Simulation summary

compound  symmetry  case  functional  remark  resonance frequency for phonon scattering [THz]
C  Fd-3m  O on C's site, neutral, 2 unpaired electrons  PBEsol (partly with r²SCAN force constants) + T-matrix  not checked against measurements; leaves out scattering by the defect's spin or reorientation; from a small supercell, whose images affect the defect strongly  12
4H-SiC  P63mc  Er on Si's site, 4H polytype, quasi-cubic (k) Si site, charge -1  PBEsol (partly with r²SCAN force constants) + T-matrix  not checked against measurements; the defect's scattering is probably a little low; a weak resonance can come from the cell's size; from a small supercell, whose images affect the defect strongly  2.9